DFT results

orthorhombic CaCu<sub>4</sub>P<sub>2</sub> (Cmmm)
functional: r2SCAN
theoretical density: 5.92 g/cm3
energy relative to competing phases: 58 meV per atom
cohesive energy E<sub>c</sub>: 3.95 eV per atom
density of states at the Fermi level: 0.27 per eV per atom

rhombohedral Zn<sub>2</sub>InSbO<sub>6</sub> (R3)
functional: HSE06
computed min. direct gap: 3.17 eV
theoretical density: 6.75 g/cm3

antiperovskite Sr<sub>3</sub>SbN
functional: Boltzmann equation in r2SCAN+rVV10
ratio of maximum to minimum directional lattice thermal conductivity at room temperature from the Boltzmann transport equation with the r2SCAN functional: 1.00
lowest directional κ<sub>L</sub> at room temperature (r2SCAN, phonon BTE): 2.78 W/(m K)
mean relative phonon linewidth at room temperature (dispersion-corrected r2SCAN): 3.4 %
direction-averaged lattice contribution to the thermal conductivity at room temperature from Boltzmann transport theory at the r2SCAN level: 2.78 W/(m K)

orthorhombic BaThInP<sub>3</sub> (Cmcm)
functional: r2SCAN
volume: 28.3 Å^3/atom

triclinic Li<sub>3</sub>SrN<sub>3</sub> (P1)
functional: r2SCAN
volume: 13.1 Å^3/atom

monoclinic MgCrP<sub>2</sub>O<sub>7</sub> (C2)
functional: r2SCAN+U
volume: 11.0 Å^3/atom

tetragonal Y<sub>5</sub>ZnSb<sub>4</sub> (I4/m)
functional: r2SCAN
shear modulus μ: 30 GPa
elastic modulus (E): 77 GPa

In2GaAlSiTe4 (P-3m1)
functional: phonons at Γ and the response to a field (r2SCAN+rVV10)
low-frequency dielectric constant used as input to AMSET: 10.2
effective energy of the polar optical phonons: 24 meV